Computed values

LDA gives a (100)-oriented surface of Pb2SSe (space group Pmn2_1) (8.6 Å thick film) a valence band maximum below the vacuum level of 4.76 eV.
HSE06 gives a sheet of HfSe2 (under +1% of biaxial strain in its plane) a valence band maximum below the vacuum level of 6.07 eV.